First-principles data

- Sc3Ru3Ga2B (space group P-62m, no. 189): DFT (r2SCAN) heat of formation -0.70 eV per atom
- PrIrIn5 (space group P4/mmm): DFT (r2SCAN) heat of formation -0.52 eV per atom
- Y2Rh4ZnGe3 (space group P-4m2, no. 115): DFT (r2SCAN) heat of formation -0.88 eV per atom
- LaRh4Sn (space group F-43m): DFT (r2SCAN) heat of formation -0.43 eV per atom
- Zr5PdZn4 (space group P4/mmm, no. 123): DFT (r2SCAN) heat of formation -0.37 eV per atom
- Ca2PdGa3 (space group P63/mmc, no. 194): DFT (r2SCAN) heat of formation -0.67 eV per atom
- CaVMoO6 (space group Cc, no. 9): r²SCAN+U heat of formation -2.50 eV per atom
- ScPtAu2 (space group I-4m2, no. 119): DFT (r2SCAN) heat of formation -0.80 eV per atom